DFT results

According to PBEsol, ordered MgSiP₁.₅Sb₀.₅ (No. 5) has a theoretical Eg of 0.8 eV. At the rev-vdW-DF2 level, Zn₃La (No. 59) shows a DOS near EF (about ±0.2 eV) of 0.731 states/eV per atom.